Calculations on Ti-substituted Pca2₁ Hf0.5Zr0.5O2, 6.25% of cation sites ((001) film, +2% biaxial strain, Hf15Zr15Ti2O64 SQS cell, homogeneous polarization switching with polar and spacer layers interchanged) with HSE06 on r2SCAN+rVV10 geometries yield a calculated E_gap (at the transition state) of 4.75 eV.
With LDA, we obtain for antipolar orthorhombic (Pbca) HfO2 with Lu on 12.5% of the cation sites and compensating vacancies on 3.12% of the O sites (stress-free, one quasi-random Hf28Lu4O62 cell) (remark: not checked against measurements) a calculated E_gap (counting any defect levels) of 3.79 eV.
Calculations on Sr and Hf co-doped wurtzite GaN (4.17% and 4.17% of cation sites, respectively) (zero external stress, random alloy modelled by one Ga44Sr2Hf2N48 SQS) with HSE06 (remark: this method missed its lab check) yield a calculated E_gap (counting any defect levels) of 2.87 eV.
With HSE06 on r2SCAN+rVV10 geometries, we obtain for La-doped monoclinic HfO2 (P21/c) with La on 6.25% of cation sites and charge-compensating vacancies on 1.56% of O sites (Hf30La2O63 SQS supercell, one configuration, matched to the polar phase's (111) plane at +1% biaxial strain, own lowest-energy orientation) (remark: not checked against measurements) a calculated E_gap (counting any defect levels) of 5.12 eV.
With HSE06 on r2SCAN+rVV10 geometries, we obtain for the 4-formula-unit SrTiO3 perovskite supercell with 1 Na substituted for Sr and 1 F for O (space group Cm, lowest-energy configuration sampled, fully relaxed at zero pressure) (remark: not checked against measurements) a calculated E_gap of 3.56 eV.
With HSE06, we obtain for wurtzite AlN doped with 25% Nd on the cation sites (zero external stress, random alloy modelled by one Al36Nd12N48 SQS) (remark: this method missed its lab check; 4f levels left out) a calculated E_gap (counting any defect levels) of 3.47 eV.
With r2SCAN, we obtain for polar orthorhombic (Pca21) HfO2 with Sr on 3.12% of the cation sites and compensating vacancies on 1.56% of the O sites (stress-free, one quasi-random Hf31SrO63 cell) (remark: not checked against measurements) a calculated E_gap (counting any defect levels) of 4.21 eV.
Calculations on monoclinic (P21/c) HfO2 with Sm on 12.5% of the cation sites and compensating vacancies on 3.12% of the O sites (stress-free, one quasi-random Hf28Sm4O62 cell) with PBEsol (remark: not checked against measurements; 4f levels left out) yield a calculated E_gap (counting any defect levels) of 3.73 eV.